DFT results

| Crystal | System | Functional | Remark | Share of the assigned vibration in the band [%] |
|---|---|---|---|---|
| a-SiO2 surface at a coverage of 4.1 OH/nm² | band of the bend of OH bonded to Si (mixed with the Si-O stretch of OH bonded to Si; motion of the slab's own bonds; the 3rd highest in wavenumber of 3 such; 3 modes per cell), supercell cross-section 1.5 nm² | r²SCAN+rVV10 | one small patch, and a learned potential made the glass; less sure, as it couples to atoms that were held | 59 |